Compound, Case, Theory, Remark, "Filled Kohn-Sham defect level relative to the conduction band minimum, charge -1 [eV]"
"O vacancy with one H inside, in amorphous InSnO (cation ratio In:Sn = 1:1)", mean over sites, DD-PBE0, "a learned potential made the glass; not checked against measurements; leaves out levels buried in the valence band, so may be too shallow; some of its traps are shallow in r2SCAN, and may ionise in a larger cell", -1.21